Simulation summary

At the PET-OMat-S (machine-learned potential) level, a neutral vacant Pt site (site 1 of 2) in CaPt2 (P63/mmc, no. 194) (36-atom simulation cell, Pt-rich chemical potentials) shows a formation energy E_f of 1.4 eV.

At the PBEsol level, a neutral vacant Ge site (next to 2 Ge and 2 Si) in ordered Ge0.4Si0.6 (I-4m2, no. 119) (50-atom simulation cell, Si-rich chemical potentials) shows a formation energy E_f of 2.9 eV.

According to HSE06, a neutral In interstitial in ScIn6GaN8 (Pm) (32-atom cell, from the pure elements) (remark: doubtful: it includes the strain energy of another functional's geometry) has a formation energy E_f of 7.0 eV.

According to PET-OMat-S (machine-learned potential), a neutral Co-on-Fe antisite (site 5 of 5) in Fe7CoB4 (Amm2) (36-atom cell, from the pure elements) has a formation energy E_f of 0.1 eV.